DFT results

r2SCAN predicts that V_O^0 in lithium aluminate [I4_1/amd] (supercell size: 40 atoms) has an average outward breathing displacement of the defect's nearest neighbours of -0.012 Å and a largest atomic shift in the host crystal of 0.071 Å.
r2SCAN predicts that V_Mg^0 in Mg2Y3CrS8 [R-3m] (supercell size: 28 atoms) has an average outward breathing displacement of the defect's nearest neighbours of 0.034 Å and a largest atomic shift in the host crystal of 0.266 Å.
r2SCAN predicts that V_In^0 in indium phosphate [I4_1/amd] (supercell size: 36 atoms) has an average outward breathing displacement of the defect's nearest neighbours of 0.071 Å and a largest atomic shift in the host crystal of 0.088 Å.
HSE06 predicts that Zn_Te^0 in ordered Cd0.75Zn0.25S0.75Te0.25 [P3m1] (supercell size: 32 atoms) has an average outward breathing displacement of the defect's nearest neighbours of -0.124 Å and a largest atomic shift in the host crystal of 0.308 Å.
PBEsol gives a neutral Pd vacancy in UPdSb2 [P4/nmm] (32-atom cell) an average outward breathing displacement of the defect's nearest neighbours of -0.041 Å and a largest atomic shift in the host crystal of 0.122 Å.
r2SCAN predicts that a neutral Ti vacancy in MnTiF6 [R-3] (32-atom cell) has an average outward breathing displacement of the defect's nearest neighbours of 0.375 Å and a largest atomic shift in the host crystal of 0.383 Å.
r2SCAN gives a neutral Ga vacancy (next to 3 As and 1 P) in In2GaPAs2 [P3m1] (48-atom cell) an average outward breathing displacement of the defect's nearest neighbours of -0.061 Å and a largest atomic shift in the host crystal of 0.305 Å.
r2SCAN predicts that V_Y^0 in Y4PdGa12 [Im-3m] (supercell size: 34 atoms) has an average outward breathing displacement of the defect's nearest neighbours of -0.143 Å and a largest atomic shift in the host crystal of 0.156 Å.
r2SCAN predicts that Sc_In^0 (site 1 of 2) in ordered Sc0.25In0.5Al0.25N [P3m1] (supercell size: 32 atoms) has an average outward breathing displacement of the defect's nearest neighbours of -0.050 Å and a largest atomic shift in the host crystal of 0.053 Å.
r2SCAN predicts that V_Fe^0 (next to 4 Fe and 8 Pd) in Fe3Pd5 [Cmmm] (supercell size: 32 atoms) has an average outward breathing displacement of the defect's nearest neighbours of -0.024 Å and a largest atomic shift in the host crystal of 0.067 Å.
r2SCAN predicts that V_Zn^0 (site 7 of 8) in ordered ZnS0.375Te0.625 [Pm] (supercell size: 32 atoms) has an average outward breathing displacement of the defect's nearest neighbours of 0.044 Å and a largest atomic shift in the host crystal of 0.185 Å.
r2SCAN gives V_S^0 (site 1 of 3) in barium thiosilicate [P2_1/m] (supercell size: 28 atoms) an average outward breathing displacement of the defect's nearest neighbours of -0.239 Å and a largest atomic shift in the host crystal of 0.294 Å.